DFT results

Crystal & Symmetry & Case & Method & Remark & Result & experiment \\
\hline
CaRhSi₅ & #123 & - & PBEsol & - & formation energy -0.24 eV/atom & - \\
BeCdZn₂Te₄ & #8 & - & HSE06 & - & formation energy -0.55 eV/atom & - \\
La3YTeSe3At4 & Cm & - & r²SCAN+D3(BJ) & - & volume 39.1 Å³/atom & - \\
Ag3SnF7 & Cm & at 2 GPa & PBEsol & doubtful & lattice constant a 7.719 Å; shortest distance from Ag to its first shell of neighbours 2.301 Å & - \\
Fe₂AlGaGe₂ & #99 & - & SevenNet-l3i5 (machine-learned potential) & - & highest zone-centre vibration of the computed cell 284.1 cm⁻¹; energy of mixing from FeAlGe and FeGaGe in the P4/nmm structure -2.281 meV/atom & - \\
ScInAl₂N₄ & #10 & - & optB86b-vdW & doubtful & electron effective mass 0.57 m_e & - \\
In5GaNP4As & R3 & - & PBEsol & - & volume 22.9 Å³/atom & - \\
Sc2Te & P63/mmc & - & LDA & - & density of states within about 0.2 eV of the Fermi level 1.915 states/eV per atom & - \\
CsRb₂InBr₂Cl₂ & #10 & - & PET-OMat-S (machine-learned potential) & doubtful: the cell and its end members may not have kept one structure & energy of mixing from CsRb2InBr4 and CsRb2InCl4 in the P2/m structure 12.84 meV/atom & - \\
orthorhombic BeSiN₂ & #33 & (001)-plane biaxial strain: -0.8% & r2SCAN & - & energy relative to the unstrained cell 2.075 meV/atom; mean in-plane stress, positive in tension -5.065 GPa & - \\
LiSrIrH₆ & #216 & - & LDA & - & formation energy -0.78 eV/atom & - \\
K4HClBr2 & P2/m & - & PBEsol & without LO-TO splitting & highest zone-center phonon 469 cm-1 & - \\
MgSc₂GeO₆ & #164 & (0001) in-plane biaxial strain of +1.6%, no out-of-plane cell relaxation & HSE06 & - & calculated band gap 0.32 eV & - \\
Ti₂In₂N & #166 & - & PBEsol & - & density of states within about 0.2 eV of the Fermi level 0.539 states/eV per atom; shear modulus (Hill average) 56.66 GPa; Young's modulus (Hill average) 145.7 GPa; elastic constant C11 184.9 GPa; elastic constant C12 39.37 GPa; elastic constant C13 92.64 GPa & - \\
IrO2 & P42/mnm & +1.12% shear strain between [100] and [001] & SCAN+rVV10 & - & calculated band gap 0.00 eV & unstrained IrO2 (rutile, P42/mnm): band gap 0 eV (metallic, no gap) \\
Ti₃V₃C₄Si₂ & #156 & - & PBEsol & - & volume 11.0 Å³/atom & - \\